Formula	System	Theory	Remark	Areal density of contacts from the film's O to the electrode's Ti [per nm²]	Shortest length of contacts from the film's O to the electrode's Ti [Å]	Mean length of contacts from the film's O to the electrode's Ti [Å]	Areal density of contacts from the film's Hf to the electrode's N [per nm²]	Shortest length of contacts from the film's Hf to the electrode's N [Å]	Mean length of contacts from the film's Hf to the electrode's N [Å]
orthorhombic (Pca2_1) Hf₀.₅Zr₀.₅O₂(001) ferroelectric capacitor with N-terminated TiN(111) electrodes at zero bias	8 cation planes thick, ordered alloy, rock-salt TiN strained to fit the film, abrupt single-domain model, polarization counted from cubic fluorite, with 1/2 O added for each outermost cation at its top interface, polarized away from the top interface, at the interface that the polarization points toward	r²SCAN+rVV10	not checked against measurements; an electrode reconstructed; the film reconstructed here	1.3	1.98	1.98	5.0	2.28	2.50